Computed values

Crystal, System, Method, Remark, log10 of the prefactor of the reaction from the adsorbed state in s⁻¹ at 250 °C, log10 of the rate constant from the adsorbed state in s⁻¹ at 250 °C
amorphous SiO2 with 4.1 OH per nm² plus the O-MoOF3* groups left by O-H* + MoOF4 → O-MoOF3* + HF, "reaction MoOF3* + H2 → MoHF3(OH)*, 1.45 nm² cell, gas at 10 Pa", transition-state theory on r²SCAN+rVV10, not checked against measurements; one patch of a glass that a learned potential made; the slab has a lower form; with estimated vibrations, 9.6, -12.2